Calculated properties

When the C$_{\mathrm{O}}$-Sr$_{\mathrm{Zr}}$ associate in monoclinic zirconia (charge -1, spin 1/2, on the O site with 3 Zr at a mean 2.09 Å, about C1 symmetry, nucleus: O with 3 Zr at 2.07 to 2.10 Å, 2.76 Å from the atom with the most spin) is calculated with DFT-HSE06, the ¹⁷O principal hyperfine coupling constant (smallest in magnitude) is -9.81 MHz, the intermediate-magnitude principal value of the ¹⁷O hyperfine tensor is -9.91 MHz, the ¹⁷O A-tensor eigenvalue of largest magnitude is -23.4 MHz and the core correction A$_{1c}$ to the ¹⁷O Fermi-contact hyperfine coupling is 3.47 MHz.